r2SCAN meta-GGA gives HfN₅Ti₄ in I4/m (-4.5% biaxial strain parallel to (100)) a lattice constant c of 4.115 Å, a density of 7.794 g/cm³, a mean distance to the nearest neighbour of 2.048 Å, a shortest distance from N to its first shell of neighbours of 2.033 Å, a longest distance from N to its first shell of neighbours of 2.234 Å and a strain normal to the (100) plane of 2.842 %. In the lab, HLiO (P4/nmm) shows a = 3.557, c = 4.349 Å (tetragonal). r2SCAN+D3(BJ) predicts that HLiO in P4/nmm (remark: doubtful: two programs disagree under rev-vdW-DF2) has a lattice constant c of 4.066 Å.